First-principles data

Sc4P3S [Pm-3m] by DFT (r2SCAN) => electronic density of states near the Fermi level (within about 0.4 eV) 0.223 states/eV per atom, modulus of rigidity (Hill average) 73.61 GPa, polycrystalline Young's modulus (Hill) 179.0 GPa, highest Γ-point phonon frequency of the simulation cell 332.5 cm^-1, ΔE_mix vs. Fm3̄m ScS and Fm3̄m ScP -57.02 meV per atom, ν_H 0.216
Pt4S3Se2Te3 [P3m1] by rev-vdW-DF2 (remark: doubtful) => electronic density of states near the Fermi level (within about 0.4 eV) 0.525 states/eV per atom
ZrTa₃Si₂Ge₂Te₄ [Fmm2] by DFT-PBEsol => electronic density of states near the Fermi level (within about 0.4 eV) 0.406 states/eV per atom
Lu2ScS4 [Cm] by WC => electronic density of states near the Fermi level (within about 0.4 eV) 0.275 states/eV per atom
rocksalt AlAs by hybrid DFT (HSE06) => electronic density of states near the Fermi level (within about 0.4 eV) 0.300 states/eV per atom
Ca₃Fe₂PbO₉ [P3̄m1], in the Ba₃Fe₂PbO₉ lattice by DFT (LDA) => electronic density of states near the Fermi level (within about 0.4 eV) 0.342 states/eV per atom, spin polarization ratio near the Fermi energy -31.08 %, largest local magnetic moment (spin contribution) 2.769 μ_B
Ta₂Nb₂V₂AsP₅ [Cm] by DFT (LDA) => electronic density of states near the Fermi level (within about 0.4 eV) 0.342 states/eV per atom
Sn₃Si₄ [R3̄m] by DFT-PBEsol => electronic density of states near the Fermi level (within about 0.4 eV) 0.063 states/eV per atom, modulus of rigidity (Hill average) 39.08 GPa, polycrystalline Young's modulus (Hill) 97.51 GPa, elastic tensor component C11 120.8 GPa, elastic tensor component C12 40.06 GPa, elastic tensor component C13 31.08 GPa